Simulation summary

At the DFT (r2SCAN) level, an O atom (bonded to 1 In and 3 Zn; 3.64 Å from the defect) at interstitial H (charge +1; as a hydroxyl; nearest metals Zn at 2.2 Å, Zn at 2.4 Å, Zn at 2.5 Å, Zn at 2.6 Å and Zn at 3.0 Å) in non-crystalline In-Zn oxide of metal composition In:Zn = 1:5 (remark: not checked against measurements; a learned potential made the glass; includes a lasting rearrangement of the glass; without the cell's charged background, about 0.2 eV higher per unit of positive charge; with the core hole its sign may differ) shows a ΔE$_{B}$(O 1s, initial state) with respect to the pristine-film O average of 0.10 eV and an O 1s binding energy shift in the initial-state approximation, relative to the same atom without the defect of 0.01 eV.
At the DFT (r2SCAN) level, an O atom (bonded to 2 In, 1 Ga and 1 Zn; 2.48 Å from the defect) at an O vacancy with one H 2.3 Å away (charge -1; as H on metal; the missing O was bonded to 2 In and 2 Ga; the metals nearest to the vacant site are In at 1.8 Å, Ga at 2.2 Å, In at 2.4 Å, Ga at 2.4 Å and In at 2.8 Å) in amorphous multicomponent oxide with In, Ga and Zn cations in a mole ratio of 3:2:1 (remark: not checked against measurements; a learned potential made the glass; metals trap two of the electrons, and in HSE06 such forms are almost never as stable as charge +1; without the cell's charged background, about 0.2 eV higher per unit of positive charge; with the core hole its sign may differ) shows a ΔE$_{B}$(O 1s, initial state) with respect to the pristine-film O average of 0.45 eV and an O 1s binding energy shift in the initial-state approximation, relative to the same atom without the defect of 0.18 eV.
According to DFT (r2SCAN), an O atom (bonded to 2 In and 2 Ga; 3.35 Å from the defect) at an O vacancy with one H 2.2 Å away (charge -1; as H on metal; the missing O was bonded to 2 In and 1 Ga; the metals nearest to the vacant site are In at 1.4 Å, In at 1.9 Å, Ga at 2.9 Å, Zn at 3.0 Å and Ga at 3.1 Å) in amorphous InGaZnO4 of low density (5.53 g/cm³) (remark: not checked against measurements; a learned potential made the glass; it may ionize in a larger cell; metals trap two of the electrons, and in HSE06 such forms are almost never as stable as charge +1; without the cell's charged background, about 0.2 eV higher per unit of positive charge; with the core hole its sign may differ) has a ΔE$_{B}$(O 1s, initial state) with respect to the pristine-film O average of -0.20 eV and an O 1s binding energy shift in the initial-state approximation, relative to the same atom without the defect of -0.32 eV.
At the DFT (r2SCAN) level, an O atom (bonded to 1 Ga and 3 Zn; 2.58 Å from the defect) at interstitial H (charge -1; as H on metal; nearest metals Zn at 1.7 Å, Zn at 1.7 Å, Ga at 2.6 Å, Ga at 3.0 Å and Zn at 3.6 Å) in amorphous In-Ga-Zn oxide (In:Ga:Zn = 1:3:2) (remark: not checked against measurements; a learned potential made the glass; usually not the lowest form at this charge; without the cell's charged background, about 0.2 eV higher per unit of positive charge; with the core hole its sign may differ) shows a ΔE$_{B}$(O 1s, initial state) with respect to the pristine-film O average of 0.16 eV and an O 1s binding energy shift in the initial-state approximation, relative to the same atom without the defect of 0.15 eV.
At the DFT (r2SCAN) level, an O atom (bonded to 3 In; 3.97 Å from the defect) at interstitial H (charge +1; as a hydroxyl; nearest metals Zn at 2.4 Å, In at 2.6 Å, In at 2.7 Å, In at 3.0 Å and In at 3.1 Å) in non-crystalline In-Zn oxide of metal composition In:Zn = 5:1 (remark: not checked against measurements; a learned potential made the glass; without the cell's charged background, about 0.2 eV higher per unit of positive charge; with the core hole its sign may differ) shows a ΔE$_{B}$(O 1s, initial state) with respect to the pristine-film O average of 0.16 eV and an O 1s binding energy shift in the initial-state approximation, relative to the same atom without the defect of 0.19 eV.
At the DFT (r2SCAN) level, an O atom (neighbours Ga at 1.81 Å (which has 4 O), Ga at 2.01 Å (4 O), In at 2.11 Å (4 O); 2.4 Å from the defect) at interstitial H (charge -1; as H on metal; nearest metals Ga at 1.6 Å, In at 2.2 Å, Zn at 2.6 Å, Zn at 2.7 Å and Ga at 3.6 Å) in amorphous In-Ga-Zn oxide (In:Ga:Zn = 1:1:2) (remark: not checked against measurements; a learned potential made the glass; usually not the lowest form at this charge; includes a lasting rearrangement of the glass; without the cell's charged background, about 0.2 eV higher per unit of positive charge; with the core hole its sign may differ) shows a ΔE$_{B}$(O 1s, initial state) with respect to the pristine-film O average of -0.15 eV and an O 1s binding energy shift in the initial-state approximation, relative to the same atom without the defect of -0.93 eV.
According to DFT (r2SCAN), an O atom (bonded to 1 In and 2 Ga; 3.11 Å from the defect) at an O vacancy (charge +2; the missing O was bonded to 2 Ga and 1 Zn; nearest metals Ga at 1.4 Å, Zn at 2.2 Å, Ga at 2.5 Å, Zn at 2.7 Å and Zn at 2.8 Å) in amorphous multicomponent oxide with In, Ga and Zn cations in a mole ratio of 2:1:3 (remark: not checked against measurements; a learned potential made the glass; includes a lasting rearrangement of the glass; without the cell's charged background, about 0.2 eV higher per unit of positive charge; with the core hole its sign may differ) has a ΔE$_{B}$(O 1s, initial state) with respect to the pristine-film O average of 0.40 eV and an O 1s binding energy shift in the initial-state approximation, relative to the same atom without the defect of 0.30 eV.
According to DFT (r2SCAN), an O atom (of a hydroxyl; neighbours Ga at 1.90 Å (which has 4 O), Ga at 1.95 Å (5 O); H at 0.967 Å; 0.97 Å from the defect) at interstitial H (charge +1; as a hydroxyl; nearest metals Ga at 2.4 Å, Ga at 2.5 Å, Zn at 2.9 Å, In at 3.1 Å and Ga at 3.2 Å) in amorphous multicomponent oxide with In, Ga and Zn cations in a mole ratio of 1:2:1 (remark: not checked against measurements; a learned potential made the glass; without the cell's charged background, about 0.2 eV higher per unit of positive charge; with the core hole its sign may differ) has a ΔE$_{B}$(O 1s, initial state) with respect to the pristine-film O average of 1.29 eV and an O 1s binding energy shift in the initial-state approximation, relative to the same atom without the defect of 1.42 eV.
According to DFT (r2SCAN), an O atom (bonded to 3 In and 1 Zn; 2.80 Å from the defect) at an O vacancy holding one H (charge -1; as H on metal; the missing O was bonded to 3 In and 1 Zn; nearest metals In at 2.0 Å, In at 2.0 Å, Zn at 2.3 Å, In at 2.5 Å and In at 3.7 Å) in amorphous multicomponent oxide with In, Ga and Zn cations in a mole ratio of 5:1:3 (remark: not checked against measurements; a learned potential made the glass; it may ionize in a larger cell; metals trap two of the electrons, and in HSE06 such forms are almost never as stable as charge +1; without the cell's charged background, about 0.2 eV higher per unit of positive charge; with the core hole its sign may differ) has a ΔE$_{B}$(O 1s, initial state) with respect to the pristine-film O average of -0.08 eV and an O 1s binding energy shift in the initial-state approximation, relative to the same atom without the defect of 0.03 eV.
According to DFT (r2SCAN), an O atom (bonded to 1 In and 2 Ga; 3.96 Å from the defect) at interstitial H (charge +1; as a hydroxyl; nearest metals Ga at 2.3 Å, Ga at 2.5 Å, In at 2.7 Å, In at 2.8 Å and Ga at 3.3 Å) in non-crystalline In-Ga oxide of metal composition In:Ga = 1:1 (remark: not checked against measurements; a learned potential made the glass; includes a lasting rearrangement of the glass; without the cell's charged background, about 0.2 eV higher per unit of positive charge; with the core hole its sign may differ) has a ΔE$_{B}$(O 1s, initial state) with respect to the pristine-film O average of 0.04 eV and an O 1s binding energy shift in the initial-state approximation, relative to the same atom without the defect of 0.01 eV.
At the DFT (r2SCAN) level, an O atom (bonded to 1 Ga and 3 Zn; to 1 Ga and 2 Zn without the defect; 3.16 Å from the defect) at interstitial H (charge -1; as H on metal; nearest metals Zn at 1.6 Å, Zn at 1.6 Å, Ga at 2.7 Å, Ga at 3.0 Å and Ga at 3.4 Å) in non-crystalline Ga-Zn oxide of metal composition Ga:Zn = 1:1 (remark: not checked against measurements; a learned potential made the glass; usually not the lowest form at this charge; includes a lasting rearrangement of the glass; without the cell's charged background, about 0.2 eV higher per unit of positive charge; with the core hole its sign may differ) shows a ΔE$_{B}$(O 1s, initial state) with respect to the pristine-film O average of -0.06 eV and an O 1s binding energy shift in the initial-state approximation, relative to the same atom without the defect of 0.18 eV.
According to DFT (r2SCAN), an O atom (bonded to 1 In and 3 Zn; 3.44 Å from the defect) at an O vacancy with one H 2.9 Å away (charge -1; as H on metal; the missing O was bonded to 4 Zn; the metals nearest to the vacant site are Zn at 1.1 Å, Zn at 1.6 Å, Zn at 2.2 Å, Zn at 3.2 Å and Zn at 3.3 Å) in amorphous In-Ga-Zn oxide (In:Ga:Zn = 1:1:4) (remark: not checked against measurements; a learned potential made the glass; metals trap two of the electrons, and in HSE06 such forms are almost never as stable as charge +1; includes a lasting rearrangement of the glass; without the cell's charged background, about 0.2 eV higher per unit of positive charge; with the core hole its sign may differ) has a ΔE$_{B}$(O 1s, initial state) with respect to the pristine-film O average of 0.28 eV and an O 1s binding energy shift in the initial-state approximation, relative to the same atom without the defect of -0.18 eV.
At the DFT (r2SCAN) level, an O atom (bonded to 1 In and 3 Zn; 3.24 Å from the defect) at interstitial H (charge -1; as H on metal; nearest metals Zn at 1.8 Å, In at 1.9 Å, In at 2.3 Å, Zn at 2.8 Å and Zn at 3.2 Å) in amorphous In-Zn oxide (In:Zn = 1:2) (remark: not checked against measurements; a learned potential made the glass; usually not the lowest form at this charge; includes a lasting rearrangement of the glass; without the cell's charged background, about 0.2 eV higher per unit of positive charge; with the core hole its sign may differ) shows a ΔE$_{B}$(O 1s, initial state) with respect to the pristine-film O average of 0.11 eV and an O 1s binding energy shift in the initial-state approximation, relative to the same atom without the defect of -0.09 eV.
According to DFT (r2SCAN), an O atom (bonded to 3 Zn; to 4 Zn without the defect; 2.36 Å from the defect) at an O vacancy (charge +2; the missing O was bonded to 4 Zn; nearest metals Zn at 2.1 Å, Zn at 2.6 Å, Zn at 2.7 Å, Zn at 2.8 Å and Zn at 3.4 Å) in non-crystalline Ga-Zn oxide of metal composition Ga:Zn = 1:5 (remark: not checked against measurements; a learned potential made the glass; without the cell's charged background, about 0.2 eV higher per unit of positive charge; with the core hole its sign may differ) has a ΔE$_{B}$(O 1s, initial state) with respect to the pristine-film O average of -0.10 eV and an O 1s binding energy shift in the initial-state approximation, relative to the same atom without the defect of -0.14 eV.
According to DFT (r2SCAN), an O atom (bonded to 4 Zn; 3.26 Å from the defect) (the lower in shift of 2 such) at an O vacancy with one H 3.5 Å away (charge -1; as H on metal; the missing O was bonded to 1 In and 3 Zn; the metals nearest to the vacant site are Zn at 1.5 Å, Zn at 2.0 Å, Zn at 2.1 Å, In at 2.1 Å and In at 3.5 Å) in amorphous In-Zn oxide (In:Zn = 1:3) (remark: not checked against measurements; a learned potential made the glass; it may ionize in a larger cell; metals trap two of the electrons, and in HSE06 such forms are almost never as stable as charge +1; without the cell's charged background, about 0.2 eV higher per unit of positive charge; with the core hole its sign may differ) has a ΔE$_{B}$(O 1s, initial state) with respect to the pristine-film O average of 0.02 eV and an O 1s binding energy shift in the initial-state approximation, relative to the same atom without the defect of -0.15 eV.
At the DFT (r2SCAN) level, an O atom (bonded to 3 Ga; 2.45 Å from the defect) (the higher in shift of 2 such) at an O vacancy holding one H (charge -1; as H on metal; the missing O was bonded to 3 Ga; nearest metals Ga at 1.7 Å, Ga at 1.9 Å, Ga at 2.1 Å, Ga at 3.1 Å and Ga at 3.3 Å) in Ga$_{2}$O$_{3}$ in the amorphous state (remark: not checked against measurements; a learned potential made the glass; metals trap two of the electrons; includes a lasting rearrangement of the glass; without the cell's charged background, about 0.2 eV higher per unit of positive charge; with the core hole its sign may differ) shows a ΔE$_{B}$(O 1s, initial state) with respect to the pristine-film O average of 0.34 eV and an O 1s binding energy shift in the initial-state approximation, relative to the same atom without the defect of -0.11 eV.
According to DFT (r2SCAN), an O atom (neighbours Ga at 1.85 Å (which has 4 O), Zn at 1.96 Å (4 O), In at 2.17 Å (6 O), In at 2.43 Å (4 O); 3.01 Å from the defect) at an O vacancy with one H 2.5 Å away (charge -1; as H on metal; the missing O was bonded to 3 In and 1 Ga; the metals nearest to the vacant site are Ga at 1.6 Å, In at 2.1 Å, In at 2.2 Å, In at 2.4 Å and In at 3.6 Å) in amorphous multicomponent oxide with In, Ga and Zn cations in a mole ratio of 10:1:1 (remark: not checked against measurements; a learned potential made the glass; the structure isn't a minimum in HSE06; metals trap two of the electrons, and in HSE06 such forms are almost never as stable as charge +1; without the cell's charged background, about 0.2 eV higher per unit of positive charge; with the core hole its sign may differ) has a ΔE$_{B}$(O 1s, initial state) with respect to the pristine-film O average of 0.10 eV and an O 1s binding energy shift in the initial-state approximation, relative to the same atom without the defect of -0.49 eV.
According to DFT (r2SCAN), an O atom (bonded to 1 In and 3 Zn; 3.81 Å from the defect) at interstitial H (charge -1; as a hydroxyl; nearest metals Zn at 2.6 Å, Zn at 2.6 Å, Zn at 2.6 Å, Ga at 2.7 Å and Zn at 2.7 Å) in amorphous multicomponent oxide with In, Ga and Zn cations in a mole ratio of 1:3:6 (remark: not checked against measurements; a learned potential made the glass; metals trap two of the electrons, and in HSE06 such forms are almost never as stable as charge +1; includes a lasting rearrangement of the glass; without the cell's charged background, about 0.2 eV higher per unit of positive charge; with the core hole its sign may differ) has a ΔE$_{B}$(O 1s, initial state) with respect to the pristine-film O average of -0.04 eV and an O 1s binding energy shift in the initial-state approximation, relative to the same atom without the defect of -0.15 eV.
According to DFT (r2SCAN), an O atom (neighbours Ga at 1.82 Å (which has 4 O), Ga at 1.91 Å (5 O), In at 2.17 Å (6 O)) in amorphous multicomponent oxide with In, Ga and Zn cations in a mole ratio of 2:3:1 (quenched structure 6, no defects) (remark: not checked against measurements; a learned potential made the glass) has a ΔE$_{B}$(O 1s, initial state) with respect to the pristine-film O average of -0.58 eV.
According to DFT (r2SCAN), an O atom (bonded to 3 Ga; 2.05 Å from the defect) at an O vacancy with one H 2.8 Å away (charge -1; as H on metal; the missing O was bonded to 3 Ga; the metals nearest to the vacant site are Ga at 1.5 Å, Ga at 1.6 Å, Ga at 2.5 Å, Zn at 3.3 Å and Zn at 3.7 Å) in amorphous Ga-Zn oxide (Ga:Zn = 1:2) (remark: not checked against measurements; a learned potential made the glass; metals trap two of the electrons, and in HSE06 such forms are almost never as stable as charge +1; without the cell's charged background, about 0.2 eV higher per unit of positive charge; with the core hole its sign may differ) has a ΔE$_{B}$(O 1s, initial state) with respect to the pristine-film O average of 0.30 eV and an O 1s binding energy shift in the initial-state approximation, relative to the same atom without the defect of 0.17 eV.
At the DFT (r2SCAN) level, an O atom (bonded to 3 Ga; 2.66 Å from the defect) at an O vacancy holding two H (charge 0; as two H on metals; the missing O was bonded to 3 Ga; nearest metals Ga at 2.1 Å, Ga at 2.3 Å, Ga at 2.9 Å, Zn at 3.0 Å and Ga at 3.2 Å) in amorphous multicomponent oxide with In, Ga and Zn cations in a mole ratio of 1:4:1 (remark: not checked against measurements; a learned potential made the glass; includes a lasting rearrangement of the glass; with the core hole its sign may differ) shows a ΔE$_{B}$(O 1s, initial state) with respect to the pristine-film O average of 0.13 eV and an O 1s binding energy shift in the initial-state approximation, relative to the same atom without the defect of 0.07 eV.
At the DFT (r2SCAN) level, an O atom (bonded to 3 In and 1 Zn; 3.81 Å from the defect) at interstitial H (charge -1; as a hydroxyl; nearest metals Zn at 2.5 Å, Zn at 2.6 Å, Zn at 2.6 Å, In at 2.7 Å and In at 2.8 Å) in non-crystalline In-Zn oxide of metal composition In:Zn = 2:1 (remark: not checked against measurements; a learned potential made the glass; it may ionize in a larger cell; metals trap two of the electrons, and in HSE06 such forms are almost never as stable as charge +1; without the cell's charged background, about 0.2 eV higher per unit of positive charge; with the core hole its sign may differ) shows a ΔE$_{B}$(O 1s, initial state) with respect to the pristine-film O average of -0.01 eV and an O 1s binding energy shift in the initial-state approximation, relative to the same atom without the defect of 0.02 eV.
At the DFT (r2SCAN) level, an O atom (bonded to 4 In; 3.60 Å from the defect) at interstitial H (charge -1; as H on metal; nearest metals In at 1.9 Å, In at 2.0 Å, Zn at 2.3 Å, Zn at 2.8 Å and In at 3.2 Å) in amorphous multicomponent oxide with In, Ga and Zn cations in a mole ratio of 3:1:2 (remark: not checked against measurements; a learned potential made the glass; usually not the lowest form at this charge; without the cell's charged background, about 0.2 eV higher per unit of positive charge; with the core hole its sign may differ) shows a ΔE$_{B}$(O 1s, initial state) with respect to the pristine-film O average of 0.09 eV and an O 1s binding energy shift in the initial-state approximation, relative to the same atom without the defect of -0.14 eV.
According to DFT (r2SCAN), an O atom (bonded to 4 In; 3.13 Å from the defect) at an O vacancy holding one H (charge +1; as H on metal; the missing O was bonded to 4 In; nearest metals In at 2.1 Å, In at 2.2 Å, In at 2.3 Å, In at 2.8 Å and In at 3.8 Å) in amorphous multicomponent oxide with In, Ga and Zn cations in a mole ratio of 4:1:1 (remark: not checked against measurements; a learned potential made the glass; without the cell's charged background, about 0.2 eV higher per unit of positive charge; with the core hole its sign may differ) has a ΔE$_{B}$(O 1s, initial state) with respect to the pristine-film O average of 0.19 eV and an O 1s binding energy shift in the initial-state approximation, relative to the same atom without the defect of -0.03 eV.
At the DFT (r2SCAN) level, an O atom (bonded to 3 In; 2.22 Å from the defect) at interstitial H (charge +1; as a hydroxyl; nearest metals In at 2.5 Å, In at 2.6 Å, In at 2.8 Å, Ga at 2.9 Å and In at 3.0 Å) in non-crystalline In-Ga oxide of metal composition In:Ga = 2:1 (remark: not checked against measurements; a learned potential made the glass; includes a lasting rearrangement of the glass; without the cell's charged background, about 0.2 eV higher per unit of positive charge; with the core hole its sign may differ) shows a ΔE$_{B}$(O 1s, initial state) with respect to the pristine-film O average of -0.03 eV and an O 1s binding energy shift in the initial-state approximation, relative to the same atom without the defect of 0.20 eV.
At the DFT (r2SCAN) level, an O atom (bonded to 2 In and 1 Ga; to 1 In and 2 Ga without the defect; 3.20 Å from the defect) at an O vacancy holding one H (charge -1; as H on metal; the missing O was bonded to 3 Ga; nearest metals Ga at 1.6 Å, Ga at 2.1 Å, Ga at 2.9 Å, In at 3.1 Å and In at 3.4 Å) in non-crystalline In-Ga oxide of metal composition In:Ga = 1:2 (remark: not checked against measurements; a learned potential made the glass; metals trap two of the electrons, and in HSE06 such forms are almost never as stable as charge +1; includes a lasting rearrangement of the glass; without the cell's charged background, about 0.2 eV higher per unit of positive charge; with the core hole its sign may differ) shows a ΔE$_{B}$(O 1s, initial state) with respect to the pristine-film O average of -0.15 eV and an O 1s binding energy shift in the initial-state approximation, relative to the same atom without the defect of -0.36 eV.
According to DFT (r2SCAN), an O atom (bonded to 4 In; 2.71 Å from the defect) at an O vacancy holding one H (charge +1; as H on metal; the missing O was bonded to 4 In; nearest metals In at 2.3 Å, In at 2.4 Å, In at 2.5 Å, In at 2.5 Å and In at 3.0 Å) in In$_{2}$O$_{3}$ in the amorphous state (remark: not checked against measurements; a learned potential made the glass; without the cell's charged background, about 0.2 eV higher per unit of positive charge; with the core hole its sign may differ) has a ΔE$_{B}$(O 1s, initial state) with respect to the pristine-film O average of -0.40 eV and an O 1s binding energy shift in the initial-state approximation, relative to the same atom without the defect of 0.29 eV.
According to DFT (r2SCAN), an O atom (neighbours Zn at 1.85 Å (which has 4 O), Zn at 1.97 Å (4 O), In at 2.19 Å (5 O), Zn at 2.28 Å (5 O); 2.81 Å from the defect) at an O vacancy with one H 2.2 Å away (charge -1; as H on metal; the missing O was bonded to 1 In and 2 Ga; the metals nearest to the vacant site are Ga at 1.0 Å, Ga at 1.8 Å, In at 2.7 Å, In at 3.0 Å and Zn at 3.4 Å) in amorphous multicomponent oxide with In, Ga and Zn cations in a mole ratio of 2:1:1 (remark: not checked against measurements; a learned potential made the glass; metals trap two of the electrons, and in HSE06 such forms are almost never as stable as charge +1; without the cell's charged background, about 0.2 eV higher per unit of positive charge; with the core hole its sign may differ) has a ΔE$_{B}$(O 1s, initial state) with respect to the pristine-film O average of -0.13 eV and an O 1s binding energy shift in the initial-state approximation, relative to the same atom without the defect of -0.80 eV.
At the DFT (r2SCAN) level, an O atom (neighbours Ga at 1.77 Å (which has 4 O), Ga at 1.82 Å (3 O); 2.96 Å from the defect) at an O vacancy (charge 0; the missing O was bonded to 3 Ga; nearest metals Ga at 1.5 Å, Ga at 1.5 Å, Ga at 3.4 Å, Ga at 3.7 Å and Ga at 3.7 Å) in non-crystalline In-Ga oxide of metal composition In:Ga = 1:5 (remark: not checked against measurements; a learned potential made the glass; includes a lasting rearrangement of the glass; with the core hole its sign may differ) shows a ΔE$_{B}$(O 1s, initial state) with respect to the pristine-film O average of -1.29 eV and an O 1s binding energy shift in the initial-state approximation, relative to the same atom without the defect of -1.10 eV.
According to DFT (r2SCAN), an O atom (bonded to 3 In; 3.08 Å from the defect) at interstitial H (charge -1; as H on metal; nearest metals In at 1.8 Å, In at 2.0 Å, Ga at 2.9 Å, In at 3.1 Å and In at 3.3 Å) in non-crystalline In-Ga oxide of metal composition In:Ga = 3:1 (remark: not checked against measurements; a learned potential made the glass; usually not the lowest form at this charge; without the cell's charged background, about 0.2 eV higher per unit of positive charge; with the core hole its sign may differ) has a ΔE$_{B}$(O 1s, initial state) with respect to the pristine-film O average of -0.39 eV and an O 1s binding energy shift in the initial-state approximation, relative to the same atom without the defect of 0.16 eV.
According to DFT (r2SCAN), an O atom (bonded to 2 Ga and 1 Zn; 3.10 Å from the defect) (the lower in shift of 2 such) at interstitial H (charge +1; as a hydroxyl; nearest metals Zn at 2.4 Å, Ga at 2.4 Å, Ga at 2.6 Å, Zn at 2.6 Å and Ga at 2.8 Å) in non-crystalline Ga-Zn oxide of metal composition Ga:Zn = 2:1 (remark: not checked against measurements; a learned potential made the glass; includes a lasting rearrangement of the glass; without the cell's charged background, about 0.2 eV higher per unit of positive charge; with the core hole its sign may differ) has a ΔE$_{B}$(O 1s, initial state) with respect to the pristine-film O average of 0.03 eV and an O 1s binding energy shift in the initial-state approximation, relative to the same atom without the defect of -0.13 eV.
At the DFT (r2SCAN) level, an O atom (bonded to 1 Ga and 2 Zn; 2.47 Å from the defect) at interstitial H (charge -1; as H on metal; nearest metals Ga at 1.6 Å, Zn at 2.0 Å, Ga at 3.1 Å, Zn at 3.1 Å and Zn at 3.2 Å) in amorphous Ga-Zn oxide (Ga:Zn = 5:1) (remark: not checked against measurements; a learned potential made the glass; usually not the lowest form at this charge; includes a lasting rearrangement of the glass; without the cell's charged background, about 0.2 eV higher per unit of positive charge; with the core hole its sign may differ) shows a ΔE$_{B}$(O 1s, initial state) with respect to the pristine-film O average of -0.61 eV and an O 1s binding energy shift in the initial-state approximation, relative to the same atom without the defect of -0.21 eV.